{"compound": "(101) surface of α-cristobalite SiO2 with 4.9 Q³ silanols/nm²", "system": "band of the Si-O stretch of OH bonded to Si (mixed with the bend of OH bonded to Si; motion of the slab's own bonds; 7 modes per cell) at the reacting site before the step O-SiMe3* + WF6 → O-WF5* + SiMe3F (earlier: SiMe3(NMe2) binds at O-H and loses NMe2 as HNMe2), 1.6 nm² surface cell", "method": "PBEsol", "bond length averaged over the stretching bonds [Å]": 1.641}